Computed values

We ran r2SCAN-D4//ωB97X-D3(BJ) on cleavage of the RuO–Cl bond in gas-phase RuOCl (remark: not checked against measurements; a ground state's spin is unsure) and found that its BDE at 0 K is 3.72 eV.
When the gas-phase dissociation ZnMe(OAc) → ZnMe + OAc is calculated with B2GP-PLYP-D3(BJ)//ωB97X-D3(BJ) (remark: not checked against measurements), the BDE at 0 K is 4.51 eV.
We ran ωB97M-V//ωB97X-D3(BJ) on the gas-phase dissociation AlMe(vinyl) → Al(vinyl) + CH3 (remark: not checked against measurements) and found that its BDE at 0 K is 1.75 eV.
When cleavage of the AlHCl–F bond in gas-phase AlHFCl is calculated with ωB97M-V//ωB97X-D3(BJ) (remark: not checked against measurements), the BDE at 0 K is 6.75 eV.
We ran r2SCAN-D4//ωB97X-D3(BJ) on cleavage of the CH₂FCF₂–H bond in gas-phase CH₂FCHF₂ (parent molecule: 1,1,2-trifluoroethane) (remark: not checked against measurements) and found that its BDE at 0 K is 4.03 eV.
We ran PBE0-D3(BJ)//ωB97X-D3(BJ) on the gas-phase dissociation SiPh(OMe)3 → SiPh(OMe)2 + OCH3 (remark: not checked against measurements) and found that its BDE at 0 K is 4.94 eV.
When cleavage of the C₂F₃–H bond in gas-phase C₂HF₃ (parent molecule: trifluoroethylene) is calculated with ωB97M-V//ωB97X-D3(BJ) (remark: not checked against measurements), the BDE at 0 K is 5.04 eV.
We ran PBE0-D3(BJ)//ωB97X-D3(BJ) on the gas-phase dissociation TiCl2(OEt) → TiCl(OEt) + Cl (remark: not checked against measurements) and found that its BDE at 0 K is 4.71 eV.